Computed values

Calculations on Al on Hf's site near the interface of monoclinic HfO2(001) on amorphous SiO2 (0.6 Å into the monoclinic HfO2 from interface 2, at a site bonded to 7 O) with HSE (remark: one site in one model; involves a charge at which the stack's own anions bond to each other; this method missed its lab check) yield an effective correlation energy U (charge 0) of 0.05 eV.

With HISS, we obtain for Si on C's site near the interface of nitrided SiO2 on the polar faces of 4H-SiC (3.8 Å into the 4H-SiC from interface 1, the Si face, (0001), of 4H-SiC against nitrided SiO2, at a site bonded to 4 Si) (remark: one site in one model; the same calculation in HSE06 missed its lab check) an effective correlation energy U (charge +1) of 0.68 eV.

Calculations on a Ga vacancy near the interface of Al2SiO5 on GaN(0001) (3.5 Å into the GaN from interface 1, the Ga face, (0001), of GaN against Al2SiO5, at a site bonded to 4 N) with r²SCAN (remark: one site in one model; the defect moves or rebonds away from this site; includes a wider rearrangement of the stack; not converged with the cell's size; an unsure charge correction; the same calculation in HSE06 missed its lab check) yield an effective correlation energy U (charge +3) of 0.72 eV.

With HSE, we obtain for an H interstitial near the SiO₂/GaN(11̄00) interface (5.3 Å into the GaN from interface 1, bonded to 1 N at charge +1, bonded to 3 Ga at charge -1) (remark: one site in one model; its depth differs with its charge; this method missed its lab check) an effective correlation energy U (charge 0) of -1.72 eV.

Calculations on a Ga-site vacancy close to the Al₂O₃/In₀.₅Ga₀.₅As(001) interface (As-terminated substrate) (5.4 Å into the In0.5Ga0.5As from interface 2, the lower As-terminated (001) face of In0.5Ga0.5As against Al2O3, at a site bonded to 4 As) with HSE (remark: one site in one model; the defect moves or rebonds away from this site; includes a wider rearrangement of the stack; this method missed its lab check) yield an effective correlation energy U (charge -1) of 0.63 eV and an effective correlation energy U (charge -2) of -0.26 eV.

With HISS, we obtain for C interstitial near the Si₄O₅N₂–Si(001) interface (0.7 Å into the Si from interface 2, bonded to 1 H + 3 Si at charge +2, bonded to 3 Si at charge -2) (remark: one site in one model; the defect moves or rebonds away from this site; the same calculation in HSE06 missed its lab check) an effective correlation energy U (charge +1) of 0.06 eV.

Calculations on an As vacancy in the interfacial region between HfO₂ and the Ga-terminated GaAs(001) substrate (4.7 Å into the GaAs from interface 1, the upper cation-terminated (001) face of GaAs against HfO2, at a site bonded to 4 Ga) with HSE (remark: one site in one model; this method missed its lab check) yield an effective correlation energy U (charge +2) of -0.33 eV and an effective correlation energy U (charge +1) of 1.05 eV.

Calculations on near-interface Sn_Zn in an a-Al₂O₃/a-InGaZn₄O₇ stack (1.4 Å into the amorphous InGaZn4O7 from interface 2, at a site bonded to 4 O) with HISS (remark: one site in one model; includes a wider rearrangement of the stack; not converged with the cell's size; the same calculation in HSE06 missed its lab check) yield an effective correlation energy U (charge +1) of -1.14 eV.